Simulation summary

Compound  Symmetry  Method  Lowest optical phonon at the zone centre (negative if imaginary) [cm⁻¹]
VMnCd  I4mm, No. 107  DFT-r2SCAN  131.0